Formula & Space group & System & Theory & Remark & Result \\
\hline
copper gallium tungsten oxide CuGaW2O6 & R3, #146 & -0.8% isotropic strain within the (0001) plane & HSE06 & - & density of states within about 0.2 eV of the Fermi level 0.366 states/eV per atom; energy relative to the unstrained cell 1.286 meV/atom; mean in-plane stress, positive in tension -2.588 GPa \\
silver cadmium vanadium telluride Ag2CdVTe4 & I-42m, #121 & - & PBEsol & - & density of states within about 0.2 eV of the Fermi level 0.384 states/eV per atom; spin polarisation near the Fermi level 98.48 %; shear modulus (Hill average) 9.32 GPa; Young's modulus (Hill average) 26.27 GPa; elastic constant C11 59.95 GPa; elastic constant C12 46.14 GPa \\
MgCuAl intermetallic & Imma, #74 & under 5 GPa & HSE06 & - & density of states within about 0.2 eV of the Fermi level 0.190 states/eV per atom \\
Zr5Ga & Cmmm & - & SOGGA11 & doubtful: the average over energy may be far from the value at the Fermi level itself, and can even change the other way & density of states within about 0.2 eV of the Fermi level 1.137 states/eV per atom \\